Computed values

## Ru-doped Σ7 (321)[$\bar{1}$11] symmetric tilt grain boundary in fcc Rh, solute concentration at the boundary of 1 atom/0.81 nm²
r2SCAN results
remark: this method missed its lab check
lowest segregation energy, referenced to a substitutional site in bulk Rh (negative values favour segregation): -0.05 eV